DFT results

CaZr4O9 (space group C2/m), electrons by HSE06 with spin–orbit coupling -> Seebeck coefficient at 600 K (doping 1e+18 per cm³) -604 μV/K, Seebeck coefficient at 600 K (doping 1e+19 per cm³) -406 μV/K, Seebeck coefficient at 600 K (doping 1e+20 per cm³) -210 μV/K, Seebeck coefficient at 600 K (doping 1e+21 per cm³) -41 μV/K